compound; method; remark; WF_eff [eV]
crystalline NiRu on amorphous HfO2 with 7 O/nm² between them; r²SCAN; "a learned potential made the glass; this method failed its lab check"; 5.503
a-HfO2–Zr3Ru interface; r²SCAN; "a learned potential made the glass; this method failed a lab check: effective work function on HfO₂"; 3.450